DFT results

compound; system; theory; remark; d_Cl-Si [Å]; vertical position with respect to the top non-H surface atom prior to adsorption [Å]
Si(100)-(2×1), with one OH and one H on each dimer, and every OH on the same side of the row; "Cl atom (bonded to Si; one of 2 alike) of intact adsorbed SiCl2, coverage 0.85 per nm²"; r2SCAN+rVV10; "the surface is metastable, as it has a lower form; at best metastable, as a reacted form is lower"; 2.16; 0.5